Task: estimate the r2SCAN result for Ir3Fe4 (I4/mmm) (remark: doubtful).
Answer: atomic volume 13.1 Å3/atom

Q: What does PET-MAD-S 1.6 (machine-learned potential) give for Cs4H2FBr (Pmmm)?
A: The atomic volume is 36.0 Å3/atom.